Calculated properties

ZnTe
functional: bond-order (force field)
energy relative to the wurtzite structure: -0.27 meV/atom

InN [P-6m2, no. 187]
functional: r²SCAN
remark: doubtful: it includes the strain energy of another functional's geometry
energy relative to the wurtzite structure: 579.7 meV/atom

rock-salt GaN
functional: LDA
remark: doubtful: it includes the strain energy of another functional's geometry
energy relative to the wurtzite structure: 441.8 meV/atom

AlAs
functional: GGA-PBE
energy relative to the wurtzite structure: -5.98 meV/atom

zinc-blende InSb [F-43m]
functional: WC
remark: doubtful: it includes the strain energy of another functional's geometry
energy relative to the wurtzite structure: -11.59 meV/atom

cubic CdS [F-43m, no. 216]
functional: Stillinger-Weber (force field)
remark: doubtful: it includes the strain energy of another functional's geometry
energy relative to the wurtzite structure: -0.16 meV/atom

BP [P63/mmc]
functional: PBE+D3(BJ)
energy relative to the wurtzite structure: 467.0 meV/atom

zinc-blende NbN [F-43m, no. 216]
functional: GGA-PBE
remark: doubtful: it includes the strain energy of another functional's geometry
energy relative to the wurtzite structure: 40.34 meV/atom

ZnO [P4<sub>2</sub>/mnm, no. 136]
functional: LDA (VWN)
remark: doubtful: it includes the strain energy of another functional's geometry
energy relative to the wurtzite structure: 37.16 meV/atom

GaP [R-3m, no. 166]
functional: PW91
energy relative to the wurtzite structure: 117.2 meV/atom

AlN [Pa-3, no. 205]
functional: r²SCAN+rVV10
remark: doubtful: it includes the strain energy of another functional's geometry
energy relative to the wurtzite structure: 455.6 meV/atom

rock-salt AlP [Fm-3m, no. 225]
functional: WC
remark: doubtful: it includes the strain energy of another functional's geometry
energy relative to the wurtzite structure: 219.7 meV/atom